{"compound": "the gas-phase dissociative ionization e⁻ + Si(tBu)F2 → SiF2 + tBu⁺ + 2 e⁻", "method": "B2GP-PLYP-D3(BJ)//ωB97X-D3(BJ)", "remark": "not checked against measurements", "thermochemical threshold Eth(0 K) [eV]": 8.14}
{"compound": "gas-phase negative ion formation via e⁻ + TeO2Cl2 → TeO2Cl + Cl⁻", "method": "r2SCAN-D4//ωB97X-D3(BJ)", "remark": "not checked against measurements", "thermochemical threshold Eth(0 K) [eV]": -1.35}
{"compound": "gas-phase dissociative ionization e⁻ + InMe2(NC4H8) → InMe(NC4H8) + CH3⁺ + 2 e⁻", "system": "ligand: pyrrolidino", "method": "PBE0-D3(BJ)//ωB97X-D3(BJ)", "remark": "not checked against measurements", "thermochemical threshold Eth(0 K) [eV]": 12.63}
{"compound": "gas-phase dissociative ionization e⁻ + SiH3(NMe2) → SiH3⁺ + NMe2 + 2 e⁻", "method": "r2SCAN-D4//ωB97X-D3(BJ)", "remark": "not checked against measurements", "thermochemical threshold Eth(0 K) [eV]": 11.78}
{"compound": "the gas-phase dissociative electron attachment e⁻ + AlCl2(NHtBu) → AlCl(NHtBu) + Cl⁻", "method": "B2GP-PLYP-D3(BJ)//ωB97X-D3(BJ)", "remark": "not checked against measurements", "thermochemical threshold Eth(0 K) [eV]": 1.50}
{"compound": "gas-phase electron-impact dissociative ionization e + (SiH3)2O → SiH2(OSiH3)⁺ + H + 2e", "method": "ωB97M-V//ωB97X-D3(BJ)", "remark": "not checked against measurements", "thermochemical threshold Eth(0 K) [eV]": 10.91}
{"compound": "electron-impact fragmentation of SbClBr gas into the cation SbCl⁺ and the atomic anion Br⁻", "method": "B2GP-PLYP-D3(BJ)//ωB97X-D3(BJ)", "remark": "not checked against measurements", "thermochemical threshold Eth(0 K) [eV]": 7.79}
{"compound": "the gas-phase dissociative ionization e⁻ + GaCl(NMe3) → Ga(NMe3) + Cl⁺ + 2 e⁻", "method": "ωB97M-V//ωB97X-D3(BJ)", "remark": "not checked against measurements", "thermochemical threshold Eth(0 K) [eV]": 17.86}
{"compound": "the gas-phase dissociative electron attachment e⁻ + RhH(OAc)2 → Rh(OAc)2⁻ + H", "method": "ωB97M-V//ωB97X-D3(BJ)", "remark": "not checked against measurements", "thermochemical threshold Eth(0 K) [eV]": 0.80}
{"compound": "gas-phase DI process e⁻ + Sn(NH2)4 → 2e⁻ + Sn(NH2)3⁺ + NH2", "method": "r2SCAN-D4//ωB97X-D3(BJ)", "remark": "not checked against measurements; a structure keeps a stray imaginary mode", "thermochemical threshold Eth(0 K) [eV]": 9.57}
{"compound": "the gas-phase ion-pair formation e⁻ + YS → Y⁺ + S⁻ + e⁻", "method": "CCSD(T)//ωB97X-D3(BJ)", "remark": "not checked against measurements; a ground state's spin is unsure", "thermochemical threshold Eth(0 K) [eV]": 9.34}
{"compound": "the gas-phase ion-pair formation e⁻ + GaMe2(nPr) → GaMe2⁺ + nPr⁻ + e⁻", "method": "r2SCAN-D4//ωB97X-D3(BJ)", "remark": "not checked against measurements", "thermochemical threshold Eth(0 K) [eV]": 9.00}
{"compound": "dissociative electron attachment to gas-phase Zn(SiCl3)Cl forming SiCl3⁻ and ZnCl", "method": "B2GP-PLYP-D3(BJ)//ωB97X-D3(BJ)", "remark": "not checked against measurements", "thermochemical threshold Eth(0 K) [eV]": 0.18}
{"compound": "the gas-phase dissociative electron attachment e⁻ + SiMe3(NHtBu) → SiMe3 + NHtBu⁻", "method": "PBE0-D3(BJ)//ωB97X-D3(BJ)", "remark": "not checked against measurements", "thermochemical threshold Eth(0 K) [eV]": 3.54}
{"compound": "electron-impact fragmentation of HOI gas into the cation IO⁺ and the atomic anion H⁻", "method": "r2SCAN-D4//ωB97X-D3(BJ)", "remark": "not checked against measurements", "thermochemical threshold Eth(0 K) [eV]": 12.83}
{"compound": "the gas-phase ion-pair formation e⁻ + Mo(NMe2) → Mo⁺ + NMe2⁻ + e⁻", "method": "r2SCAN-D4//ωB97X-D3(BJ)", "remark": "not checked against measurements", "thermochemical threshold Eth(0 K) [eV]": 9.14}